crystal; symmetry; theory; real part ε1 of the complex permittivity for 633 nm light; ε2 at 633 nm
Mg₂Au₂Sn intermetallic; P4/mbm, no. 127; r²SCAN; -21; 22